* chromium niobate [I-4m2, #119], biaxial ε∥ = +0.5%, (110) plane: GGA-PBEsol density of states within about 0.2 eV of the Fermi level 0.147 states/eV per atom, spin polarisation near the Fermi level 71.11 %, energy relative to the unstrained cell 0.311 meV/atom, mean in-plane stress, positive in tension 1.000 GPa
* rubidium molybdate [Fd-3m, #227]: GGA-PBE (remark: doubtful) electron effective mass 3.48 m_e
* AsGaIn₃P₃ [R3m, #160], biaxial ε∥ = +2%, (0001) plane: GGA-PBEsol strain normal to the (0001) plane -1.121 %
* Ba₃O₉RuTi₂ [P4/mmm, #123]: DFT-LDA (remark: doubtful) magnetic moment 0.00 μB/atom